First-principles data

- 2H-NbS2 (space group P63/mmc): r2SCAN+SOC D(E) averaged from about 0.4 eV below to about 0.4 eV above E_F 0.689 states/eV per atom
- Ca2Pd3AgSb4 (space group C222), substitutional lithium impurity at the palladium site (Li_Pd) (5-fold site), 1 in 9: DFT (r2SCAN) D(E) averaged from about 0.4 eV below to about 0.4 eV above E_F 0.387 states/eV per atom
- Ta2W2S7Te (space group P3m1), substitutional bismuth impurity at the sulfur site (Bi_S) (site 5 of 7), 1 in 21: rVV10 D(E) averaged from about 0.4 eV below to about 0.4 eV above E_F 0.358 states/eV per atom
- CuNiIrS4 (space group Imma), substitutional rhodium impurity at the iridium site (Rh_Ir), 1 in 4: hybrid DFT (HSE06) (remark: doubtful: the average over energy may be far from the value at the Fermi level itself, and can even change the other way) D(E) averaged from about 0.4 eV below to about 0.4 eV above E_F 0.210 states/eV per atom
- Mo4AlGeC2 (space group P-6m2), Pb substituting for Ge, 1 in 4: rSCAN D(E) averaged from about 0.4 eV below to about 0.4 eV above E_F 0.567 states/eV per atom
- Ga3Al2P2Sb3 (space group R3m): DFT (LDA) D(E) averaged from about 0.4 eV below to about 0.4 eV above E_F 0.047 states/eV per atom
- V3SbRh12 (space group Im-3m): DFT (PBEsol) D(E) averaged from about 0.4 eV below to about 0.4 eV above E_F 0.783 states/eV per atom, enthalpy of mixing ΔH_mix from the Pm-3m end members VRh3 and SbRh3 2.097 meV atom⁻¹
- CaLaN4 (space group C2): hybrid DFT (HSE06) D(E) averaged from about 0.4 eV below to about 0.4 eV above E_F 0.365 states/eV per atom
- Ca3In12Sn (space group P4/mmm): DFT (PBEsol) D(E) averaged from about 0.4 eV below to about 0.4 eV above E_F 0.481 states/eV per atom
- V2HfTa2C5 (space group R3m), substitutional boron impurity at the carbon site (B_C) (next to 3 Hf and 3 Ta), 1 in 20: hybrid DFT (HSE06) D(E) averaged from about 0.4 eV below to about 0.4 eV above E_F 0.230 states/eV per atom
- La3Ru (space group Pnma), substitutional gold impurity at the ruthenium site (Au_Ru), 1 in 8: DFT (r2SCAN) D(E) averaged from about 0.4 eV below to about 0.4 eV above E_F 1.096 states/eV per atom
- Cr4GeSe8 (space group F-43m), neutral selenium vacancy (V_Se) (3-fold site), 26-atom cell: hybrid DFT (HSE06) D(E) averaged from about 0.4 eV below to about 0.4 eV above E_F 0.106 states/eV per atom, spin polarization ratio near the Fermi energy 30.26 %, total spin moment m_s of the cell 24.89 μ_B, highest spin moment of any atom 3.406 μ_B
- Nb3GaC2 (space group P63/mmc): hybrid DFT (HSE06) D(E) averaged from about 0.4 eV below to about 0.4 eV above E_F 0.207 states/eV per atom
- Ti3Pd5 (space group P4/mmm), substitutional cadmium impurity at the palladium site (Cd_Pd) (next to 5 Pd and 5 Ti), 10% Cd: mTASK D(E) averaged from about 0.4 eV below to about 0.4 eV above E_F 0.586 states/eV per atom
- Zr6FeAs2 (space group P31m), substitutional germanium impurity at the arsenic site (Ge_As), 1 in 6: HSEsol (remark: doubtful: the cells may differ in a second way, such as a distortion that only some of them made, so their differences needn't come from the stated change) D(E) averaged from about 0.4 eV below to about 0.4 eV above E_F 0.651 states/eV per atom
- Zr2WMoS8 (space group Pm): HISS (remark: doubtful: the average over energy may be far from the value at the Fermi level itself, and can even change the other way) D(E) averaged from about 0.4 eV below to about 0.4 eV above E_F 0.280 states/eV per atom
- YB6 (space group Pm-3m), substitutional gold impurity at the yttrium site (Au_Y), 1 in 4: MN12-L D(E) averaged from about 0.4 eV below to about 0.4 eV above E_F 0.127 states/eV per atom
- PtGaSi (space group F-43m), neutral Si-on-Ga antisite, 48-atom cell: DFT (r2SCAN) (remark: doubtful) D(E) averaged from about 0.4 eV below to about 0.4 eV above E_F 0.358 states/eV per atom
- TiCo2Se3 (space group P21/m), neutral Li interstitial, 24-atom cell: r2SCAN+rVV10 D(E) averaged from about 0.4 eV below to about 0.4 eV above E_F 0.363 states/eV per atom, spin polarization ratio near the Fermi energy -68.80 %, total spin moment m_s of the cell 14.23 μ_B, highest spin moment of any atom 1.873 μ_B
- VCo2Pt (space group P4/mmm), substitutional copper impurity at the cobalt site (Cu_Co), 1 in 16: DFT (PBEsol) D(E) averaged from about 0.4 eV below to about 0.4 eV above E_F 0.963 states/eV per atom, spin polarization ratio near the Fermi energy -22.69 %, total spin moment m_s of the cell 4.438 μ_B, highest spin moment of any atom 0.633 μ_B
- La6NO5 (space group C2/m): DFT (PBEsol) D(E) averaged from about 0.4 eV below to about 0.4 eV above E_F 0.426 states/eV per atom
- MgRh3B (space group Pm-3m), neutral B interstitial, 35-atom cell: mBEEF D(E) averaged from about 0.4 eV below to about 0.4 eV above E_F 0.606 states/eV per atom
- CsCl-type PdIn, substitutional calcium impurity at the indium site (Ca_In), 1 in 16: HISS D(E) averaged from about 0.4 eV below to about 0.4 eV above E_F 0.269 states/eV per atom
- Hf2VZn (space group P4/mmm), neutral V-on-Zn antisite, 32-atom cell: DFT (PBEsol) (remark: doubtful) D(E) averaged from about 0.4 eV below to about 0.4 eV above E_F 1.168 states/eV per atom, spin polarization ratio near the Fermi energy -9.70 %, total spin moment m_s of the cell 7.048 μ_B, highest spin moment of any atom 1.922 μ_B
- TaW2MoSe8 (space group P-6m2): DFT (LDA) D(E) averaged from about 0.4 eV below to about 0.4 eV above E_F 0.218 states/eV per atom
- CdO (space group Fm-3m), S substituting for O, 1 in 16: DFT (r2SCAN) (remark: doubtful: the average over energy may be far from the value at the Fermi level itself, and can even change the other way) D(E) averaged from about 0.4 eV below to about 0.4 eV above E_F 0.144 states/eV per atom
- IrPdNi2Si2 (space group P4mm): DFT (PBEsol) D(E) averaged from about 0.4 eV below to about 0.4 eV above E_F 0.381 states/eV per atom, Hill shear modulus 76.60 GPa, modulus of elasticity (Hill average) 207.6 GPa, C11 286.0 GPa, C12 225.6 GPa, C13 184.6 GPa
- alpha-Ti (space group P63/mmc): optPBE-vdW D(E) averaged from about 0.4 eV below to about 0.4 eV above E_F 1.365 states/eV per atom
- W (space group Pm-3n), Lu substituting for W (12-fold site), 1 in 32: TPSS D(E) averaged from about 0.4 eV below to about 0.4 eV above E_F 0.537 states/eV per atom
- Ti2NbMo3N6 (space group R3), substitutional zirconium impurity at the titanium site (Zr_Ti) (site 1 of 2), 1 in 8: r2SCAN+SOC D(E) averaged from about 0.4 eV below to about 0.4 eV above E_F 0.347 states/eV per atom
- LaZrPd6 (space group P4/mmm), neutral palladium antisite on the zirconium site (Pd_Zr), 32-atom cell: DFT (r2SCAN) D(E) averaged from about 0.4 eV below to about 0.4 eV above E_F 0.402 states/eV per atom
- ordered Sn0.25Ge0.75 (space group I-42d), substitutional indium impurity at the tin site (In_Sn), 1 in 8: vdW-DF-C09 D(E) averaged from about 0.4 eV below to about 0.4 eV above E_F 0.136 states/eV per atom